Computed values

Cu3Nb (P4/nmm, tetragonal), at the lattice parameters of NbAu3; r2SCAN meta-GGA (remark: doubtful: two programs disagree under PBEsol); mean distance to the nearest neighbour 2.781 Å
CuAg7 (Fm-3m, cubic), at the lattice parameters of Pt7Cu; r2SCAN meta-GGA; electron-phonon coupling constant λ 0.114; electrons' mean free path at 300 K 55.54 nm